Computed values

Formula  Symmetry  System  Functional  Remark  Energy of adsorption per oxygen atom from 1/2 O$_2$, negative when bound, neglecting zero-point vibrations [eV]
Co  P63/mmc  free-standing 0.79 nm thick (0001) film, 4 atomic layers, with 9.6 O atoms/nm² adsorbed in an ordered layer on the top face  GGA-PBEsol  not checked against measurements  -2.50
niobium monophosphide  I4$_1$md  unsupported (112) film with a thickness of 1.09 nm, made, 10 atomic layers, unlike faces with the top one Nb-terminated, with 3.4 O atoms/nm² adsorbed in an ordered layer on the top face  r²SCAN  not checked against measurements; for the clean film: magnetic here, unlike the bulk, perhaps spuriously  -4.19